Simulation summary

Task: estimate the r²SCAN, against HSE06's band edges result for the point defect Co_Sn in Ti₂SnO₆ (titanium tin oxide) (space group P-31m, No. 162).
Answer: donor transition level below the conduction band minimum 2.56 eV, acceptor ionisation energy (E_A − E_V) 1.06 eV and deepest defect level measured from the nearest band edge 1.68 eV

Q: What does HSE give for V₃Si₂O₈ (space group Cmce, No. 64)?
A: The calculated smallest valence-to-conduction band separation at the same k-point is 1.77 eV.

Q: What does r²SCAN give for In₂Ga₄O₉ (indium gallium oxide) (space group P-3c1, No. 165)?
A: The mass density is 6.80 g cm⁻³, the energy above the convex hull of competing phases is 51 meV atom⁻¹ and the cohesive energy (E_coh) is 4.74 eV atom⁻¹.

Q: What does r²SCAN give for the neutral point defect V_S in In₂Cu₂Te₃S (space group C2, No. 5)?
A: The ΔM_tot per vacancy is 0.00 μ_B.